- gamma-dimagnesium silicate, Pt_Mg defect, on 1 of 16 sublattice sites: SCAN M_tot per cell 2 Bohr magnetons, largest atomic spin magnetic moment 1.293 Bohr magnetons
- pyrite-type GeN2 in Pa-3, Re_Ge defect, on 1 of 8 sublattice sites: PBEsol+SOC (remark: doubtful: the moment doesn't fit the electron count, so bands are partly filled on this k-mesh) M_tot per cell 2.252 Bohr magnetons, largest atomic spin magnetic moment 1.678 Bohr magnetons, maximum on-site orbital magnetic moment (absolute value) 0.038 Bohr magnetons
- Li6CoO4 in P4_2/nmc, S_O defect, on 1 of 16 sublattice sites: DFT-PBEsol M_tot per cell 12 Bohr magnetons, largest atomic spin magnetic moment 2.341 Bohr magnetons
- PuO2 in Fm-3m, neutral O vacancy, 24-atom cell: DFT-r2SCAN M_tot per cell 34 Bohr magnetons, largest atomic spin magnetic moment 4.472 Bohr magnetons
- SnGe3Si6 in Cm, neutral v_Si defect (site 5 of 6), supercell size: 30 atoms: mBJ (remark: doubtful) M_tot per cell 0.150 Bohr magnetons, largest atomic spin magnetic moment 0.026 Bohr magnetons
- Y7RuI12 in R-3, Br substituting for I (site 1 of 2), 1 in 24: DFT-HSE06 M_tot per cell 2 Bohr magnetons, largest atomic spin magnetic moment 0.115 Bohr magnetons
- TlCdCrCl6 in P312, neutral Cl_i defect, supercell size: 27 atoms: GAM M_tot per cell 8 Bohr magnetons, largest atomic spin magnetic moment 3.048 Bohr magnetons
- Ga4Al2PAs5 in Pm, neutral As vacancy (site 5 of 5), 24-atom cell: WC (remark: doubtful: the moment doesn't fit the electron count, so bands are partly filled on this k-mesh) M_tot per cell 0.612 Bohr magnetons, largest atomic spin magnetic moment 0.045 Bohr magnetons
- tin(IV) sulfide in I4_1/amd, Ge_S defect, on 1 of 16 sublattice sites: DFT-PBEsol (remark: doubtful) M_tot per cell 0.111 Bohr magnetons, largest atomic spin magnetic moment 0.030 Bohr magnetons
- elpasolite-type K2LiFeF6 in Fm-3m, Cl_F defect, on 1 of 24 sublattice sites: r2SCAN+rVV10 M_tot per cell 20 Bohr magnetons, largest atomic spin magnetic moment 4.157 Bohr magnetons
- LaZn3N3 in P6_3/mmc, Cu_Zn defect (4-fold site), on 1 of 18 sublattice sites: DFT-r2SCAN (remark: doubtful: the moment doesn't fit the electron count, so bands are partly filled on this k-mesh) M_tot per cell 0.525 Bohr magnetons, largest atomic spin magnetic moment 0.155 Bohr magnetons
- hexagonal lanthanum(III) oxide, Ti_La defect, on 1 of 18 sublattice sites: DFT-r2SCAN M_tot per cell 1 Bohr magnetons